Relaxed structures from a DFT study of these cases:
- HfCl4 adsorbed on a full inhibitor layer of octylphosphonic acid (bound by OctPO3H2 → PC8H18O3* + ½ H2; 5.4 per nm²) on bare W(110)
- the reaction HfCl4 → HfCl3* + Cl* at a full inhibitor layer of octylphosphonic acid (bound by OctPO3H2 → PC8H18O3* + ½ H2; 5.4 per nm²) on bare W(110)
- the reaction [C8H18O3P]H* + HfCl4 → [C8H18O3P]HfCl3* + HCl at a full inhibitor layer of octylphosphonic acid (bound by OctPO3H2 → PC8H18O3* + ½ H2; 5.4 per nm²) on bare W(110)
- HfCl4 adsorbed on a full inhibitor layer of octylphosphonic acid (bound by OctPO3H2 → PC8H18O3* + ½ H2; 5.4 per nm²), less one molecule per cell, on bare W(110)
- the reaction HfCl4 → HfCl3* + Cl* at a full inhibitor layer of octylphosphonic acid (bound by OctPO3H2 → PC8H18O3* + ½ H2; 5.4 per nm²), less one molecule per cell, on bare W(110)
- the reaction [C8H17O3P]H* + HfCl4 → [C8H17O3P]HfCl3* + HCl at a full inhibitor layer of octylphosphonic acid (bound by OctPO3H2 → PC8H18O3* + ½ H2; 5.4 per nm²), less one molecule per cell, on bare W(110)

They can include metastable forms and reference structures, such as a clean host or a free molecule. Learned potentials proposed many of the starting structures, and made any amorphous part.

A slab (C56Cl4H126HfO21P7W84), relaxed in r2SCAN+rVV10 with the first 42 atoms held:
299
Lattice="12.9382 0 0 -5.9863 11.47 0 0 0 37.5" pbc="T T F"
W 3.862 0.273 6
W 11.586 0.819 6
W 6.373 1.365 6
W 1.159 1.912 6
W 8.883 2.458 6
W 3.669 3.004 6
W -1.545 3.55 6
W 6.179 4.096 6
W 0.965 4.643 6
W 8.69 5.189 6
W 3.476 5.735 6
W -1.738 6.281 6
W 5.986 6.827 6
W 0.772 7.374 6
W 8.497 7.92 6
W 3.283 8.466 6
W -1.931 9.012 6
W 5.793 9.558 6
W 0.579 10.104 6
W -4.635 10.651 6
W 3.09 11.197 6
W 0 0 8.235
W 7.724 0.546 8.235
W 2.51 1.092 8.235
W 10.235 1.639 8.235
W 5.021 2.185 8.235
W -0.193 2.731 8.235
W 7.531 3.277 8.235
W 2.317 3.823 8.235
W 10.042 4.37 8.235
W 4.828 4.916 8.235
W -0.386 5.462 8.235
W 7.338 6.008 8.235
W 2.124 6.554 8.235
W -3.09 7.101 8.235
W 4.635 7.647 8.235
W -0.579 8.193 8.235
W 7.145 8.739 8.235
W 1.931 9.285 8.235
W -3.283 9.832 8.235
W 4.441 10.378 8.235
W -0.772 10.924 8.235
W 3.677 3.02 10.436
W -4.628 10.644 10.442
W 3.866 0.278 10.454
W 11.586 0.838 10.471
W 6.376 1.359 10.479
W 1.164 1.921 10.459
W 8.883 2.46 10.478
W -1.545 3.553 10.466
W 6.188 4.095 10.456
W 0.968 4.646 10.479
W 8.688 5.184 10.483
W 3.467 5.738 10.47
W -1.737 6.277 10.484
W 5.978 6.841 10.478
W 0.774 7.376 10.468
W 8.49 7.909 10.454
W 3.282 8.455 10.495
W -1.931 9.005 10.472
W 5.786 9.569 10.467
W 0.579 10.087 10.477
W 3.079 11.19 10.472
W 0.036 0.061 12.607
W 7.648 0.563 12.632
W 2.523 1.092 12.563
W 10.251 1.624 12.621
W 5.023 2.195 12.649
W 4.844 4.924 12.598
W -0.386 5.454 12.631
W 7.176 8.759 12.645
W -3.303 9.842 12.593
W 4.386 10.42 12.633
W -0.181 2.75 12.718
W 7.529 3.303 12.719
W 2.333 3.776 12.668
W 10.051 4.303 12.702
W 7.331 6.035 12.668
W 2.179 6.538 12.711
W -3.064 7.055 12.665
W 4.67 7.674 12.696
W -0.538 8.206 12.689
W 1.928 9.268 12.688
W -0.841 10.895 12.705
H 5.514 9.067 13.641
O 10.32 0.181 14.491
O 12.811 0.155 14.719
O 5.084 2.124 14.722
O -2.835 6.961 14.739
O -0.063 2.85 14.817
O 7.58 3.452 14.797
O 2.357 3.619 14.819
O 4.66 4.877 14.804
O 2.423 6.246 14.758
O -0.558 8.066 14.831
O -0.982 11.051 14.765
O 10.034 4.102 14.887
Cl -4.622 9.27 14.904
O -0.686 5.573 15.015
H 1.772 10.653 15.04
O 7.207 0.665 15.054
H 4.456 3.954 15.076
H -1.309 4.808 15.137
O 2.044 9.681 15.106
Cl 7.347 6.162 15.17
O 4.647 7.295 15.25
P 5.676 0.837 15.341
H 1.147 0.682 15.38
P -1.455 6.963 15.368
P 1.29 2.808 15.533
P 3.748 6.067 15.457
P 5.508 11.369 15.452
H 8.405 1.415 15.648
P 8.85 3.486 15.644
O 1.854 1.339 15.671
O 5.443 9.899 15.877
O 9.118 2 16.059
H -0.33 9.452 16.086
Hf 6.367 8.165 16.183
P 1.719 9.212 16.61
H 11.611 1.853 16.762
O 1.955 7.784 16.825
O 0.228 9.697 16.858
C 11.445 0.8 16.985
H 4.421 1.768 17.047
C 5.179 0.978 17.074
H 0.975 4.513 17.125
H 2.888 4.726 17.099
H 8.784 5.36 17.134
C 3.615 5.529 17.141
C -1.715 7.101 17.125
C 0.982 3.42 17.199
H -1.99 8.157 17.237
H 4.649 0.052 17.31
C 8.684 4.281 17.251
H -2.655 6.578 17.307
H 10.424 0.729 17.355
H -0.052 3.146 17.426
H 3.697 10.02 17.543
H 5.124 4.03 17.6
H 7.654 4.111 17.584
H 5.757 5.654 17.56
H 2.464 11.291 17.563
H 0.507 0.321 17.719
H 3.146 6.357 17.664
C 2.647 10.23 17.747
H 0.343 6.89 17.809
H 6.87 2.089 17.875
H 10.698 3.832 17.931
C 4.886 5.068 17.864
Cl 8.147 8.079 17.854
C 12.4 0.23 18.034
H 2.934 3.021 18.1
C 6.208 1.262 18.156
C -0.67 6.714 18.172
Cl 5.08 8.143 18.239
H 6.223 10.63 18.152
H 6.839 0.385 18.275
C 1.871 2.93 18.347
C 9.667 3.753 18.304
H -0.763 5.645 18.396
H 1.702 1.863 18.508
H 9.486 2.689 18.481
H -0.733 8.584 19.211
H 2.382 8.702 19.213
C 2.306 9.793 19.176
H -0.5 1.958 19.336
C 12.179 0.895 19.384
C 4.667 5.233 19.369
H 9.782 5.585 19.423
C -0.919 7.527 19.441
H 1.259 10.03 19.404
C 5.544 1.556 19.496
H 5.069 2.543 19.465
H 1.868 4.761 19.472
H 4.041 6.116 19.519
H 11.109 0.864 19.618
C 1.577 3.714 19.622
C 9.526 4.534 19.604
H 4.733 0.833 19.663
H 4.081 4.393 19.742
H -1.981 7.465 19.711
H 0.492 3.739 19.786
H 6.602 6.098 19.756
H 8.47 4.542 19.89
H 4.256 10.174 19.987
C 5.902 5.405 20.238
H 1.089 0.272 20.302
C 3.212 10.367 20.256
H 3.094 11.457 20.319
H 6.426 4.449 20.363
H 0.988 7.205 20.403
C 0.012 0.226 20.511
H 7.393 2.118 20.459
H -1.535 3.955 20.517
H 6.712 10.628 20.536
C -0.08 7.111 20.638
H 6.904 0.455 20.724
C 6.52 1.481 20.661
H 3.32 3.041 20.721
C 10.341 4.016 20.786
C 2.245 3.17 20.878
H -0.25 6.048 20.854
H 10.028 2.993 21.035
H 1.866 2.166 21.091
H 5.036 6.946 21.442
H 3.016 8.639 21.504
C 5.5 5.963 21.601
C 2.91 9.728 21.606
H -2.432 5.943 21.681
H -0.18 8.989 21.685
H -0.081 1.933 21.825
H 2.354 5.091 21.837
C -0.279 0.853 21.866
C -0.414 7.933 21.876
H 1.858 9.903 21.867
C 5.912 1.861 22.003
H 5.717 2.941 22.027
C 10.164 4.948 21.981
H 4.721 5.326 22.043
H -1.499 7.898 22.044
H 11.589 0.76 22.08
H 4.934 1.376 22.113
C 2.012 4.075 22.078
H 7.459 6.68 22.11
H 9.093 5.053 22.18
H 0.931 4.164 22.252
H 4.847 10.035 22.485
C 6.649 6.109 22.584
C 3.794 10.206 22.746
H 1.596 0.322 22.784
H 7.064 5.118 22.811
H 3.679 11.291 22.871
C 0.522 0.239 23.005
H 7.81 1.878 23.022
H 1.379 7.559 23.016
H -1.027 4.327 23.099
C 0.293 7.465 23.138
H 7.264 10.632 23.064
H 6.919 0.377 23.182
C 6.802 1.47 23.175
H 3.779 3.598 23.216
C -2.085 4.554 23.283
H 0.099 6.396 23.283
C 2.691 3.605 23.357
H 10.39 2.451 23.483
H 2.41 2.563 23.562
H 5.83 7.779 23.649
H -2.092 5.426 23.95
C 6.248 6.793 23.883
H 3.581 8.428 23.935
C 10.214 3.386 24.028
H 9.126 3.531 24.05
C 3.486 9.514 24.066
C 0.227 0.89 24.348
H 0.406 1.969 24.264
H 2.609 5.514 24.336
H 0.103 9.283 24.274
H 2.439 9.695 24.338
H 5.437 6.225 24.359
H 8.222 7.523 24.392
C -0.145 8.22 24.387
C 6.273 1.925 24.528
H -1.238 8.173 24.465
H 12.099 0.781 24.571
H 5.231 1.6 24.638
H 6.251 3.022 24.557
C 2.343 4.473 24.558
H 1.254 4.468 24.699
C 7.413 6.947 24.85
H 5.437 9.832 24.905
H 7.822 5.973 25.13
C 4.39 9.96 25.207
H 2.124 0.466 25.307
H 4.251 11.036 25.373
C 1.055 0.319 25.489
H -1.108 3.219 25.466
C 10.739 3.267 25.454
H 8.148 1.71 25.594
H 1.571 7.688 25.601
H -5.101 10.714 25.598
H 7.1 0.297 25.695
C 7.107 1.391 25.685
H 4.119 4.064 25.735
C 0.48 7.668 25.66
C 3.031 4.024 25.84
H 0.181 6.629 25.818
H 7.115 7.461 25.767
H 10.364 2.375 25.96
H 10.441 4.137 26.045
H 2.763 2.993 26.087
H 0.812 0.793 26.442
H 4.274 8.126 26.354
H 0.182 8.239 26.542
C 4.133 9.201 26.501
H 6.733 1.738 26.65
H 2.753 4.654 26.688
H 3.109 9.355 26.848
H 4.807 9.521 27.297
